First-principles data

formula; space group; case; experiment; theory; remark; result
Al1 O3 Sc1(11-20) surface; No. 161; 10.2 Å thick layer; -; GGA-PBE; -; ionization energy 6.65 eV
TaNb2N3; R32; (10-10) surface, 7.4 Å film; -; GGA-PBE; -; work function 4.14 eV
N2 Sr1; No. 139; neutral vacancy on the N sublattice (VN), supercell of 24 atoms; -; GGA-PBE; -; density of states within about 0.4 eV of the Fermi level 0.544 states/eV per atom
Ag1 Cu1 In4; No. 67; -; -; PET-OMat-S (machine-learned potential); doubtful: it relaxed to a cell whose proportions differ from the given one's by over 8%; formation energy 0.00 eV per atom
Ge1 Si1 Sn1; No. 156; neutral vacancy on the Ge sublattice (VGe) (next to 1 Ge and 3 Sn), supercell of 36 atoms; -; GGA-PBE; -; "mean outward shift of the defect site's first shell of neighbours -0.407 Å; largest shift of a host atom 0.462 Å"
wurtzite AlN; -; -; band gap 6.28 eV; GW (G0W0 from PBE); -; calculated band gap 5.58 eV
Cs1 O6 Os2; No. 141; neutral vacancy on the Os sublattice (VOs), supercell of 36 atoms; -; SCAN; doubtful: the average over energy may be far from the value at the Fermi level itself, and can even change the other way; density of states within about 0.4 eV of the Fermi level 0.448 states/eV per atom
Mo1 Re1 S2 Te2; No. 156; Sb incorporated on the Te sublattice (SbTe) (next to 3 Re), 1 in every 8 substituted; -; PBE+D3(BJ); -; substitution energy -0.31 eV
Hf1 S1 Se1; -; 2D form; -; GGA-PBEsol; -; electron affinity 5.08 eV
Fe2 O3(0001) surface; No. 167; 6.6 Å thick layer; -; GGA-PBEsol; -; "density of states within about 0.2 eV of the Fermi level 0.788 states/eV per atom; spin polarisation near the Fermi level -92.68 %; largest spin moment on one atom 3.445 μB"
Bi1 Ga1 Ir1 Ni1; No. 31; -; -; r²SCAN+rVV10; -; density of states within about 0.2 eV of the Fermi level 0.486 states/eV per atom
In2 Se1 Te1; No. 160; 2D form, 1 monolayer; -; DFT-LDA; doubtful; electron affinity 4.60 eV
Cu3 In1 O2; No. 166; -; -; GGA-PBE; without LO-TO splitting; highest zone-center phonon 594 cm⁻¹
TiV3O8; Immm; (001) surface, 9.8 Å film; -; HSE; doubtful: this k-mesh is coarse for a metal; work function 6.25 eV
Ba1 F4 Sr1(100) surface; No. 129; 8.4 Å thick layer; -; PET-MAD-S 1.6 (machine-learned potential); -; surface energy 0.56 J/m²
D03 Fe3Al(110) surface; -; 8.1 Å thick layer; -; DFT-LDA; -; magnetic moment 1.58 μB per atom
In4GaP3As2; Cm; neutral P interstitial, 30-atom cell; -; DFT-LDA; -; calculated gap between filled and empty levels 0.000 eV
Cu2 Ge1 Se3(010) surface; No. 9; 11.9 Å thick layer; -; PBEsol+D3(BJ); doubtful: it includes the strain energy of another functional's geometry; surface energy 0.75 J/m²
Ba2 O6 Sn1 Ti1; No. 225; -; -; PET-OMAD-S+D3(BJ) (machine-learned potential); -; "shear modulus (Hill average) 104.6 GPa; Young's modulus (Hill average) 259.3 GPa; energy of mixing from BaSnO3 and BaTiO3 in the Pm-3m structure -10.23 meV/atom; Poisson's ratio (Hill average) 0.240; longitudinal speed of sound in a polycrystal 6.678 km/s; transverse speed of sound in a polycrystal 3.907 km/s"
Hf1 S8 Sn1 Zr2; No. 10; -; -; LDA (VWN); -; calculated band gap 0.00 eV
N1 Ti1 W1; No. 156; Ta incorporated on the W sublattice (TaW), 1 in every 9 substituted; -; GGA-PBEsol; -; density of states within about 0.4 eV of the Fermi level 0.429 states/eV per atom
NiAl7; P-6m2; -; -; PET-OMat-S (machine-learned potential); -; bulk modulus 84 GPa
C2 Ge2 Si1; No. 8; -; -; GGA-PBE; -; "density 4.659 g/cm³; mean distance to the nearest neighbour 1.943 Å; lattice constant a 17.89 Å; lattice constant b 3.379 Å; lattice constant c 4.822 Å; β of the conventional cell 105.2 °"
Se1 Te5; No. 5; -; -; r²SCAN+D3(BJ); -; volume 33.1 Å³ per atom